Calculated properties

Crystal	Space group	Case	Theory	Remark	Result
Ti<sub>4</sub>CrFe<sub>2</sub>Ni	R3m, no. 160	neutral Cr antisite on the Ni site (Cr<sub>Ni</sub>), 32-atom supercell, elemental reference states	r2SCAN meta-GGA	doubtful: it includes the strain energy of another functional's geometry	formation enthalpy 0.65 eV
GeSb<sub>2</sub>Te<sub>4</sub>	R3m, no. 160	S incorporated on the Te sublattice (S<sub>Te</sub>) (next to 3 Sb), 1 of 16 replaced	r2SCAN+rVV10	-	energy of substitution -0.09 eV
RuRh<sub>5</sub>(100)	C2/m, no. 12	11.3 Å thick	DFT (PBEsol)	-	electronic DOS in a window of about ±0.2 eV centered on the Fermi energy 1.251 states/eV per atom
ordered Sc<sub>0.6</sub>Al<sub>0.4</sub>N	I4/mmm, no. 139	Ti incorporated on the Sc sublattice (Ti<sub>Sc</sub>) (site 2 of 2), Ti doping level: 16.7%	r2SCAN+rVV10	-	computed highest occupied to lowest unoccupied eigenvalue gap 0.000 eV
CsFeS<sub>2</sub>	Imm2, no. 44	P incorporated on the S sublattice (P<sub>S</sub>) (6-fold site), 1 of 16 replaced	PW91	-	total magnetic moment per cell 0.999 Bohr magnetons; largest atomic spin magnetic moment 2.802 Bohr magnetons
Sn<sub>2</sub>Ge<sub>2</sub>TeSe<sub>3</sub>	Cm, no. 8	-	DFT (PBEsol)	doubtful: the cell and its end members may not have kept one structure	energy of mixing ΔE<sub>mix</sub> (reference states: SnGeTe<sub>2</sub> and SnGeSe<sub>2</sub>, both in space group Cm) 5.924 meV per atom
Sb<sub>3</sub>AsP<sub>3</sub>I<sub>3</sub>	-	isolated sheet	DFT (PBE)	doubtful	ionisation energy 5.40 eV
Cu3Al4	C2/m	(100) surface, 13.0 Å film	r2SCAN meta-GGA	-	computed energy gap 0.00 eV